Calculated properties

trigonal Zn₂Rh₃Sb (P3̄m1), under uniaxial strain of -0.8% in the [112̄0] direction
functional: mBEEF
density of states within about 0.2 eV of the Fermi energy: 0.427 states/eV per atom